Simulation summary

hexagonal La2O3 (P-3m1), N on O's site next to Zr on La's site, charge +3, spin 1/2, on the O site with 4 La at a mean 2.39 Å, about C1 symmetry, nucleus: La with 7 O at 2.31 to 2.94 Å and 1 N at 2.70 Å, 2.7 Å from the atom with the most spin
functional: DD-PBE0 on HSE06 geometries
remark: the isotropic part lacks core polarization
isotropic part of the ¹³⁹La hyperfine tensor: 31.0 MHz
¹³⁹La dipolar hyperfine term A_dip (A∥ = A_iso + 2A_dip): 14.1 MHz

baddeleyite-type HfO2, interstitial Ag, charge 0, spin 1/2, about C1 symmetry, nucleus: Hf with 7 O at 2.06 to 2.27 Å and 1 Ag at 2.75 Å, 2.75 Å from the atom with the most spin
functional: DD-PBE0 on HSE06 geometries
remark: this charge is never the stable one
Voronoi atomic spin population ρ: 0.128 electrons

α-Ga2O3:Si (R-3c) with Si_Ga on 3.12% of Ga sites, 1.3×10²¹ cm⁻³, periodic neutral impurities, r2SCAN lattice of the undoped host
functional: r2SCAN
remark: the same calculation in HSE06 missed its lab check
optical effective mass change with SOC relative to the value without SOC (undoped host, rigid bands, equal electron count): 0.0 %

TiN(111), with a full layer of NH in the places of the next N, surface Ti atom (bonded to 3 N, and to O of the adsorbate; 0.7 Å above the adsorbate-free surface's top heavy atom) beside adsorbed atomic O, coverage 1.08 per nm²
functional: r2SCAN ΔSCF on r2SCAN+rVV10 geometries
remark: its lab check passed, but had no case like this; an idealized termination; its calibration, in a metal, may not carry over; a bond of the surface opens
Ti 2p3/2 BE (vs. EF, one-point calibration to experiment): 455.20 eV

amorphous 1:3:6 indium-gallium-zinc oxide, O atom (bonded to 1 Ga and 3 Zn; 3.29 Å from the defect) at an O vacancy (charge +2; the missing O was bonded to 4 Zn; nearest metals Zn at 2.1 Å, Zn at 2.6 Å, Zn at 2.8 Å, Zn at 2.9 Å and Ga at 3.5 Å)
functional: LAK on r2SCAN geometries
remark: such values missed their lab check; a learned potential made the glass
¹⁷O quadrupolar coupling constant C_Q: 1.41 MHz

an extra In atom in densified amorphous SiO2, charge +1, Fermi level at mid-gap, mean over cells' lowest sites
functional: PBEsol on r2SCAN geometries
remark: not checked against measurements; the glass is a bond-switching model
E_sol vs. bulk In: 0.65 eV
dissolution energy with respect to a free In atom: -2.08 eV

adsorbate-free Al(111) surface, ordered monolayer of the carboxylic acid C13H10O2 (R-COOH → RCOO* + ½ H2, R = biphenyl-4-yl), areal density 4.15 nm⁻², 2-molecule supercell
functional: optB88-vdW on rev-vdW-DF2 geometries
remark: not checked against measurements; noisy by about 0.05 eV
substrate work function before coating: 4.22 eV

Al8SbAs7 (F-43m), S on Sb's site, an ordered alloy
functional: DD-RSH-CAM
remark: this method missed its lab check
highest thermodynamically stable charge state: 1 e
lowest charge state that is stable: 0.00 e